We ran HSE06 on r²SCAN geometries on an O atom (bonded to 3 In; to 3 In and 1 Ga without the defect; 2.35 Å from the defect) at an O vacancy (charge +2; the missing O was bonded to 4 In; nearest metals In at 2.1 Å, In at 2.2 Å, In at 2.4 Å, In at 2.6 Å and In at 3.5 Å) in In-Ga-O in the amorphous phase (In:Ga at. ratio 3:1) (remark: such values missed their lab check; a learned potential made the glass; the structure isn't a minimum in HSE06) and found that its C_Q(¹⁷O) is 3.88 MHz.

We ran harmonic transition-state theory on RPBE//rev-vdW-DF2 on the reaction HF* → F* + H* on Si-terminated TaSi2(10-12) precovered with 19.6 F per nm² (surface cell area 1.53 nm²) (remark: the surface itself rearranges; the layer rearranges into a lower form than its reference; the layer has a lower arrangement that the search missed; counts from the reactant's rearranged layer; the top may be too high, as its layer is in a higher form than the reactant's; may include a further rebuilding of the surface; a lower path, on which other bonds change too, may exist) and found that its log10 k_f(200 °C) in s⁻¹ is -10.6, its log10 k_f(300 °C) in s⁻¹ is -6.5 and its log10 k_f(400 °C) in s⁻¹ is -3.6.

We ran LAK on r²SCAN+rVV10 geometries on 2H-MoSe2:Ti (P63/mmc, [Ti] = 6.7×10²⁰ cm⁻³, 4.17% of Mo sites) (non-SOC calculation, bulk layered phase, ordered array of charge-neutral dopants, undoped lattice constants from r2SCAN+rVV10) (remark: not checked against measurements) and found that its K→H conduction valley energy at fraction 0.25 relative to the conduction band edge (undoped host) is 0.172 eV, its change upon doping in the energy offset from the CBM of the conduction valley at fractional position 0.25 on the path from K to H is 0.002 eV, its E_v − E_v,K (undoped host) is 0.315 eV and its variation with doping of the valence-band valley depth at K below the VB maximum is -0.073 eV.

When a Cl atom (in Cl5Si2; bonded to Si; one of 5 alike) of reacted Si2Cl6 (split into Cl5Si2 (on O) and Cl (on Zn)) on ZnO(0001) (wurtzite, hydroxylated, 5.6 bridging OH/nm²) (surface coverage 0.92 nm⁻²) is calculated with HSE06 ΔSCF on r²SCAN+rVV10 geometries (remark: its lab check passed, but had no case like this; the slab has an unscreened polarization field; the slab's own field lowers the top's lines by roughly 0.2 eV against the substrate's; other products may be lower), the binding energy E_b of the chlorine 2p3/2 level with respect to the vacuum level of the surface without adsorbates (calibrated to one measured line) is 203.91 eV.

We ran rev-vdW-DF2 on Hf(HBr)N on the Hf/N-terminated (100) surface of HfN and found that its d(Hf_ads–N_surf), shortest is 2.13 Å, its shortest Hf_ads–Hf_surf distance is 2.99 Å, its d(N_ads–Hf_surf), shortest is 2.00 Å, its adsorbate Hf–Br bond length is 2.74 Å, its adsorbate Br–H bond length is 1.57 Å and its adsorbate Hf–N bond length is 1.88 Å.

We ran rev-vdW-DF2 on the saddle point for H migration into the Pd(111) surface (θ_H = 10.1 nm⁻² (6 atoms/cell), least-bound adatom between its lowest on-surface minimum and its lowest subsurface minimum at depth ≤ 2.15 Å, rest of the adlayer still adsorbed) and found that its H z-coordinate relative to the top atoms of the clean slab (positive towards vacuum) is -0.16 Å, its distance from the hydrogen atom to its nearest palladium neighbor is 1.69 Å, its distance from H to its nearest H neighbor in the adlayer is 2.99 Å and its partial charge on H from Bader analysis is -0.04 e.

When the As(Si)-Cl(C) associate in 4H-SiC in P63mc (4H polytype, charge -1, spin 1/2, on the hexagonal site of C and the hexagonal site of Si, about C1 symmetry, nucleus: Cl with 2 Si at 2.12 to 2.40 Å, part of the defect, 2.4 Å from the atom with the most spin) is calculated with DD-PBE0 on HSE06 geometries, the quadrupolar coupling constant C_Q of chlorine-35 is -23.7 MHz and the Voronoi spin population of the atom is 0.020 electrons.

We ran r2SCAN on a Zn atom (bonded to 3 O; to 4 O without the defect; 1.72 Å from the defect) at an O vacancy holding one H (charge -1; as H on metal; the missing O was bonded to 1 In, 1 Ga and 1 Zn; nearest metals Zn at 1.7 Å, In at 1.9 Å, Ga at 2.3 Å, Ga at 2.6 Å and Ga at 3.1 Å) in am-InGaZnO4 (remark: not checked against measurements; a learned potential made the glass; it may ionize in a larger cell; metals trap two of the electrons, and in HSE06 such forms are almost never as stable as charge +1; without the cell's charged background, about 0.2 eV higher per unit of positive charge; with the core hole its sign may differ) and found that its initial-state Zn 1s core-level binding energy shift relative to the Zn average in the defect-free film is 0.41 eV and its Zn 1s binding energy shift in the initial-state approximation, relative to the same atom without the defect is 0.66 eV.

We ran r²SCAN ΔSCF on an O atom (neighbours Ga at 1.84 Å (which has 4 O), Ga at 1.89 Å (4 O), Ga at 1.92 Å (4 O); 2.33 Å from the defect) at an O vacancy (charge +2; the missing O was bonded to 3 Ga; nearest metals Ga at 1.9 Å, Ga at 2.2 Å, Ga at 2.3 Å, Ga at 3.0 Å and Ga at 3.5 Å) in amorphous Ga-Zn oxide (Ga:Zn = 5:1) (remark: not checked against measurements; a learned potential made the glass; without the cell's charged background, about 0.2 eV higher per unit of positive charge) and found that its O 1s chemical shift in binding energy, referenced to the average of all O sites in the defect-free film is 0.84 eV.

We ran PBEsol on wz-ZnO:Na,Y with 16.7% Na and 16.7% Y as percentages of all cation sites (zero stress, single Zn32Na8Y8O48 SQS, monodomain state) (remark: the same calculation in r2SCAN+rVV10 missed its lab check; uncertain, as one strain is very soft) and found that its piezoelectric strain coefficient d31 is -11.8 pm/V and its piezoelectric strain coefficient d15 is -9.9 pm/V.

When the Sc(Hf)-Si(Hf) associate in monoclinic HfO2 in P21/c (charge -2, C1 symmetry, local vibrational mode: the 2nd highest of 2, mainly a stretch of O-Si) is calculated with PBEsol at r²SCAN's lattice (remark: its lab check passed, but had no case like this; may lie within the host's longitudinal optical band), the vibrational frequency in the harmonic approximation is 793 cm-1.

We ran rev-vdW-DF2 on the elementary step Pt(acac)2* + O* → Pt(acac)* + CH3C(O)2CHC(CH3)O* (acac = acetylacetonate) on Pt(111) (acac: acetylacetonate) (remark: the saddle is only one stage's, and another may be higher; DFT didn't follow the whole path) and found that its d_TS(Pt-O), breaking bond is 1.99 Å, its C–O distance in the transition state, forming bond is 1.81 Å, its ν_imag of the transition state (magnitude, slab frozen) is 242 cm-1, its Bader charge on the adsorbate in the transition state (net) is -0.43 e and its ZPE difference between transition state and initial state is -0.06 eV.

We ran r2SCAN on CuAl2 in I4/mcm (C16 structure, in tension along [110], other stresses relaxed) (remark: past the first instability in r2SCAN) and found that its spacing of the Al-Al neighbours stretched most by the load at 5% strain in tension is 2.914 Å, its spacing of the Al-Al neighbours stretched most by the load at 7.5% strain in tension is 2.956 Å, its spacing of the Al-Al neighbours stretched most by the load at 10% strain in tension is 3.005 Å and its spacing of the Al-Al neighbours stretched most by the load at 12.5% strain in tension is 3.064 Å.

When a free-standing (001) slab of polar orthorhombic (Pca21) ZrO2 with 6 cation layers (polar axis ∥ c, per 1×2 cell (53 Å²): 2 adsorbed OH⁻ (+P face), 2 adsorbed H⁺ (−P face), 1 Ce_Zr (outermost cation layer, −P face)) is calculated with LDA on r²SCAN+rVV10 geometries (remark: not checked against measurements), the E_sol per Ce (fluorite CeO2 → monoclinic ZrO2) is -0.354 eV per Ce.

We ran r2SCAN on a Zn atom (bonded to 5 O; to 4 O without the defect; 3.59 Å from the defect) at interstitial H (charge -1; as H on metal; nearest metals Ga at 1.6 Å, Zn at 1.7 Å, Zn at 2.8 Å, Ga at 3.1 Å and Zn at 3.4 Å) in Ga-Zn-O in the amorphous phase (Ga:Zn at. ratio 1:2) (remark: not checked against measurements; a learned potential made the glass; usually not the lowest form at this charge; includes a lasting rearrangement of the glass; without the cell's charged background, about 0.2 eV higher per unit of positive charge; with the core hole its sign may differ) and found that its initial-state Zn 1s core-level binding energy shift relative to the Zn average in the defect-free film is -0.26 eV and its Zn 1s binding energy shift in the initial-state approximation, relative to the same atom without the defect is -0.08 eV.

We ran HSE06 ΔSCF on r²SCAN geometries on the Al(Y)-Ge(Y) associate in cubic Y2O3 (charge -1, on the Y site with 6 O at 2.25 to 2.33 Å and the Y site with 6 O at 2.28 Å, atom: Al with 4 O at 1.80 to 1.89 Å, part of the defect) (remark: such values missed their lab check, which had only other elements) and found that its Al 2p core-level shift with respect to Al_Y in the 0 charge state is -0.64 eV.

When a surface Mo atom (bonded to 10 Mo, and to O and C of the adsorbate; level with the adsorbate-free surface's top heavy atom; one of 2 alike) beside intact adsorbed Co(CO)3(NO) on pristine Mo(110) (surface coverage 0.89 nm⁻²) is calculated with RPBE ΔSCF on r²SCAN+rVV10 geometries (remark: its lab check passed, but had no case like this), the Mo 3d5/2 BE (vs. E_F, one-point calibration to experiment) is 227.84 eV and the ΔBE(Mo 3d5/2) vs. the substrate peak is -0.06 eV.

We ran r2SCAN on the Ca(Al)-Va(Al) associate in wurtzite AlN (total magnetic moment 2 μB for q = +2 and 1 μB for q = +1) (remark: the same atoms are lower as another defect; such barriers missed their lab check, and real ones can be far lower) and found that its classical activation energy for hole capture at charge +1, from the CC diagram is 0.08 eV and its non-radiative hole-capture barrier by Marcus theory, starting from charge state +1 is 0.08 eV.

We ran DD-RSH-CAM on the point defect Ag(B) in cubic BP (remark: less sure for a partly filled d or f shell; a charge may not be stable) and found that its (+/2+) double donor level above the valence band is 0.06 eV and its (+/2+) double donor level below the conduction band is 1.89 eV.

We ran HSE06-D3(BJ)//r²SCAN+rVV10 on the reaction O-H* + Sn(NMe2)4 → O-Sn(NMe2)3* + HNMe2 (first ligand exchange) on hydroxylated monoclinic ZrO2(-111) surface bearing 4.5 bridging OH per nm² (1.33 nm² supercell) (remark: r2SCAN+rVV10 missed its lab check on barriers) and found that its intrinsic activation energy (adsorbed state to transition state) is 0.07 eV, its ΔE_TS (vs. separated reactants) is -2.31 eV and its reverse barrier from the adsorbed products is 0.18 eV.

When an ordered monolayer of the carboxylic acid C19H38O2 (R-COOH → RCOO* + ½ H2, R = octadecyl) on pristine Al(111) is calculated with BEEF-vdW on rev-vdW-DF2 geometries (remark: not checked against measurements; a thicker slab binds a little more weakly; a small difference, which magnifies errors), the reaction energy per additional molecule as coverage goes from 3.63 to 4.15 nm⁻² (negative if favourable) is -2.4 eV and the reaction energy per additional molecule as coverage goes from 4.15 to 4.84 nm⁻² (negative if favourable) is -1.2 eV.

We ran HISS on Ge_Ga near the Si3N4/GaN polar-face interfaces (d = 3.2 Å into GaN, interface 1: Ga-polar GaN(0001)/Si3N4) (remark: one site in one model; the same calculation in HSE06 missed its lab check) and found that its thermodynamic charge transition level ε(+1/-1) referenced to the GaN valence band maximum is 3.87 eV.

When a Ga atom (bonded to 5 O; 2.38 Å from the defect) at interstitial H (charge +1; as a hydroxyl; nearest metals Ga at 2.4 Å, Ga at 2.5 Å, In at 2.7 Å, Ga at 2.9 Å and Ga at 3.0 Å) in amorphous 2:3:1 indium-gallium-zinc oxide is calculated with r2SCAN (remark: not checked against measurements; a learned potential made the glass; without the cell's charged background, about 0.2 eV higher per unit of positive charge; with the core hole its sign may differ), the initial-state Ga 1s core-level binding energy shift relative to the Ga average in the defect-free film is 0.09 eV and the Ga 1s binding energy shift in the initial-state approximation, relative to the same atom without the defect is 0.29 eV.

When the point defect Zn(i) in zinc-blende Si0.5Ge0.5 in F-43m (an ordered alloy, charge +1, spin 1/2, about Td symmetry, nucleus: Si with 4 Ge at 2.41 to 2.47 Å and 1 Zn at 2.50 Å, 2.5 Å from the atom with the most spin, mean of 4 alike) is calculated with HSE06, the Voronoi spin population of the atom is 0.023 electrons, the spin-up minus spin-down s occupation in the atom's PAW sphere is 0.006 electrons, the p-projected spin magnetization within the atom's PAW sphere is -0.003 electrons and the d contribution to the site's PAW-sphere spin magnetisation is 0.006 electrons.

When the ligand-exchange pathway from TaH2(CH3)Cl2 + SiH4 to TaH3Cl2 + SiH3CH3 in the gas phase is calculated with ωB97X-D3(BJ), the activation entropy at 298 K and 1 bar relative to the separated reactants on the singlet surface is -161.7 J/(mol K) and the zero-point energy correction to the activation enthalpy from separated reactants (singlet pathway) is 15.1 kJ mol⁻¹.

When one impact of a neutral 25 eV Ar atom on WS2 monolayer (θ = 0°, impact point 0.1 Å from the topmost W, trajectory 1.77 Å and 1.80 Å from two uppermost S atoms, T = 0 K, depth measured downward from the host's top atom, negative above it) is calculated with r²SCAN molecular dynamics (remark: one trajectory, not a mean), the ΔPE at 152.9 fs is 10.03 eV and the ΔPE at 693.7 fs is 9.79 eV.

When the recoil ejection of Ga(NH2) from the surface of GaN(10-10) with one NH2 on each top Ga and one H on each top N (recoil group: whole Ga(NH2), direction: outward normal, Ga-N bonds to surface: 3, depth of group's Ga below highest atom: 2.47 Å, cell: 0.99 nm², temperature: 0 K) is calculated with r²SCAN molecular dynamics (remark: not checked against measurements), the residual outward E_trans of escaped Ga(NH2) (est., E_recoil = 13.35 eV) is 1.28 eV.

When perovskite CaTiO3 with 1 Bi for Ca and 1 Sc for Ti in 8 formula units (one quasi-random cell, stress-free, space group P1, pseudocubic axes a ≤ b ≤ c, single domain at 0 K and fixed strain) is calculated with LDA (remark: the same calculation in r2SCAN+rVV10 missed its lab check; the perovskite cell's tilts and polarity may come from its cation order; functionals disagree on how polar it is; the cell is polar, so this may be a frozen ferroelectric's response; r2SCAN+rVV10 overestimates undoped CaTiO3's permittivity), the smallest principal component of the static permittivity tensor is 123, the middle principal value of the diagonalised static permittivity tensor is 154 and the largest principal static dielectric constant is 208.

When the reaction CH2CHCHCH* + O* → CH2CHCCH* + OH* on the Ir(100) surface is calculated with harmonic transition-state theory on rev-vdW-DF2 (remark: this method missed its lab check on barriers), the log10 of the forward rate constant in s⁻¹ at 200 °C, per site at unit coverages is 0.7, the log10 of the forward rate constant in s⁻¹ at 300 °C, per site at unit coverages is 2.9, the log10 of the forward rate constant in s⁻¹ at 400 °C, per site at unit coverages is 4.4 and the log10 of the backward rate constant in site⁻¹ s⁻¹ at 300 °C and unit coverages is -0.6.

We ran r²SCAN + Landauer transport on the (21-31) twin boundary in hcp ruthenium containing silver impurities (on Ru sites, solute coverage 1.07 atoms/nm²) (remark: this method missed its lab check on pure metals' clean boundaries; may not be converged) and found that its solute-induced increase in specific grain boundary resistance is 0.042 fΩ m², its specific resistance (resistance × area) is 0.809 fΩ m², its mean electron reflection probability is 55.1 % and its Landauer G/A is 0.6811 ×10¹⁵ S/m².

When S on C's site next to Si on C's site in C in Fd-3m (charge -1, spin 1/2, about Cs symmetry, nucleus: C with 4 C at 1.50 to 1.57 Å, 1.5 Å from the atom with the most spin) is calculated with r²SCAN on HSE06 geometries (remark: in a test radical the isotropic part was over 25% off the all-electron value), the isotropic ¹³C hyperfine coupling constant is 36.8 MHz and the dipolar part of the ¹³C hyperfine interaction, (A∥ − A_iso)/2 is 1.09 MHz.

We ran r²SCAN+rVV10 on a C atom (in C2H6N; bonded to 3 H and N; one of 2 alike) of the adsorbed product of the step Ta(NMe2)5 → Ta(NMe2)4* + NMe2* on bare Ge(100), with buckled dimers (p(2×2)) (coverage 0.78 per nm²) (remark: the product may have lower forms) and found that its shortest C-H bond distance is 1.09 Å, its C-H bond length (max) is 1.11 Å, its d_C-N is 1.45 Å and its height h above the top non-H atom of the adsorbate-free slab is 2.0 Å.